Calculated properties

r²SCAN predicts that CsTlO2 [R-3m] has a minimum directional electron effective mass of 0.33 m₀, an electron effective mass in the heaviest direction of 0.36 m₀, an electron DOS mass of 0.33 m₀, a vertical energy gap from the conduction band edge to the next band up of 3.49 eV, a minimum energy separation to the next conduction band for states near the CBM of 3.41 eV and a minimum eigenvalue of the hole effective-mass tensor of 2.00 m₀.